{"formula": "orthorhombic Ba5 S3 Se1 Te1", "sg": "#44", "xc": "DFT (PBEsol)", "mixing enthalpy with respect to Immm Ba5Se4Te and Immm Ba5S4Te [meV atom⁻¹]": 5.888, "directionally averaged hole effective mass (harmonic mean) [m0]": 0.542}